crystal  system  method  remark  log10 of the net rate per site in s⁻¹, ignoring competing reactions (150 °C)  log10 of the net rate per site in s⁻¹, ignoring competing reactions (250 °C)  log10 of the net rate per site in s⁻¹, ignoring competing reactions (350 °C)  log10 of the net rate per site in s⁻¹, ignoring competing reactions (450 °C)
aminated m-HfO2(001) slab carrying bridge-bonded NH2 (3.8 nm⁻²) and bridge-bonded OH (3.8 nm⁻²)  reaction N-H* + Ru(EtCp)2 → N-Ru(EtCp)* + EtCpH (Ru(EtCp)2 = bis(ethylcyclopentadienyl)ruthenium), at a gas pressure of 10 Pa, in a 1.06 nm² simulation cell  transition-state theory on optB88-vdW//r2SCAN+rVV10  r2SCAN+rVV10 missed its lab check on sticking probabilities; crowded by its periodic images; the slab has a lower form; with estimated vibrations  -16.4  -13.4  -11.4  -9.9